Simulation summary

Calculations on AlIn3As2Sb2 (Fmm2) with PBEsol yield a volumetric mass density of 5.326 g/cc, an average nearest-neighbor distance of 2.598 Å, a lattice parameter a of 8.732 Å, a lattice constant b of 8.799 Å, a c of 12.41 Å and an avg. distance from In to its 4 NNs of 2.728 Å.
With PBE, we obtain for In2Al3GaN6 (Cm) a volumetric mass density of 5.146 g/cc, an average nearest-neighbor distance of 1.955 Å, a lattice parameter a of 12.04 Å, a lattice constant b of 3.277 Å, a c of 7.867 Å and a conventional unit cell angle β of 105.0 degrees.
With PBE, we obtain for the hafnium zirconium nickel germanide Hf2Zr2Ni7Ge6 (Fmmm, orthorhombic) a volumetric mass density of 9.213 g/cc, an average nearest-neighbor distance of 2.542 Å, a lattice parameter a of 7.908 Å, a lattice constant b of 11.13 Å, a c of 11.35 Å and an avg. distance from Hf to its 12 NNs of 2.817 Å.
Calculations on the lanthanum bismuth aluminum oxide LaBiAl2O6 (I-42m, tetragonal) with PBE yield a volumetric mass density of 7.461 g/cc, an average nearest-neighbor distance of 2.037 Å, a lattice parameter a of 5.371 Å, a c of 7.683 Å, an avg. distance from La to its 12 NNs of 2.703 Å and an avg. distance from Bi to its 12 NNs of 2.701 Å.
With PBE, we obtain for KNaNb2O6 (R3) a volumetric mass density of 3.942 g/cc, an average nearest-neighbor distance of 2.033 Å, a lattice parameter a of 5.450 Å, a c of 16.90 Å, an avg. distance from Na to its 6 NNs of 2.537 Å and an avg. distance from K to its 6 NNs of 2.682 Å. Measurements on Na0.5K0.5NbO3 (alloy, Amm2) find a density of 4.46 g/cm³ (ceramic, hot pressed, 98.9% dense).
With PBEsol, we obtain for Pb3CdSn2Te3Se3 (Amm2, orthorhombic) a volumetric mass density of 7.510 g/cc, an average nearest-neighbor distance of 2.959 Å, a lattice parameter a of 6.156 Å, a lattice constant b of 6.224 Å, a c of 18.37 Å and an avg. distance from Te to its 6 NNs of 3.115 Å.
With LDA, we obtain for the scandium indium aluminum oxide ScIn2AlO6 (Cm, monoclinic) a volumetric mass density of 5.788 g/cc, an average nearest-neighbor distance of 1.962 Å, a lattice parameter a of 11.48 Å, a lattice constant b of 3.108 Å, a c of 6.609 Å and a conventional unit cell angle β of 104.6 degrees.
With PBE+D3(BJ), we obtain for Al8Te2Se3S3 (P3m1, trigonal) a volumetric mass density of 3.378 g/cc, an average nearest-neighbor distance of 2.455 Å, a lattice parameter a of 3.749 Å, a c of 32.49 Å and an avg. distance from Al to its 4 NNs of 2.485 Å.
With PBE, we obtain for Co2CrFe3O8 (R-3m) (remark: not the ground state) a volumetric mass density of 5.613 g/cc, an average nearest-neighbor distance of 1.941 Å, a lattice parameter a of 5.752 Å, a c of 14.41 Å, an avg. distance from Fe to its 6 NNs of 1.955 Å and an avg. distance from Cr to its 6 NNs of 1.985 Å.
Calculations on Na3LiInVO6 (P1) with PBEsol yield a volumetric mass density of 3.222 g/cc, an average nearest-neighbor distance of 1.919 Å, a lattice parameter a of 5.089 Å, a lattice constant b of 6.216 Å, a c of 6.229 Å and an avg. distance from Li to its 4 NNs of 2.149 Å.
Calculations on lithium tantalate (LiTaO3) (C2/m, monoclinic) with PBEsol yield a volumetric mass density of 6.562 g/cc, an average nearest-neighbor distance of 1.987 Å, a lattice parameter a of 5.056 Å, a lattice constant b of 9.580 Å, a c of 5.052 Å and a conventional unit cell angle β of 102.7 degrees. In experiments on LiTaO3 (trigonal (3m), R3c), the density is 7.46 g/cm³ (single crystal).
Calculations on Hg2AlIn3Te8 (C2) with PBEsol yield a volumetric mass density of 6.305 g/cc, an average nearest-neighbor distance of 2.745 Å, a lattice parameter a of 8.829 Å, a lattice constant b of 12.11 Å, a c of 8.834 Å and a conventional unit cell angle β of 90.00 degrees.
Calculations on Ba2BiSbO4Cl2 (Amm2) with PBEsol yield a volumetric mass density of 5.906 g/cc, an average nearest-neighbor distance of 2.436 Å, a lattice parameter a of 5.608 Å, a lattice constant b of 5.830 Å, a c of 12.73 Å and an avg. distance from Sb to its 4 NNs of 2.087 Å.
With PBE, we obtain for intermetallic Co2Cu2In3Al3 (Pm, monoclinic) a volumetric mass density of 6.741 g/cc, an average nearest-neighbor distance of 2.515 Å, a lattice parameter a of 5.173 Å, a lattice constant b of 4.227 Å, a c of 7.552 Å and a conventional unit cell angle β of 90.46 degrees.
Calculations on intermetallic Na2In3Sn3 (Pmmm, orthorhombic) with PBE yield a volumetric mass density of 5.830 g/cc, an average nearest-neighbor distance of 3.316 Å, a lattice parameter a of 4.663 Å, a lattice constant b of 4.716 Å, a c of 9.670 Å and an avg. distance from Sn to its 12 NNs of 3.350 Å.
With PBEsol, we obtain for the titanium indium oxide TiInO3 (R3c, rhombohedral) a volumetric mass density of 6.146 g/cc, an average nearest-neighbor distance of 1.986 Å, a lattice parameter a of 5.459 Å, a c of 13.24 Å, an avg. distance from In to its 6 NNs of 2.361 Å and an avg. distance from Ti to its 6 NNs of 1.990 Å.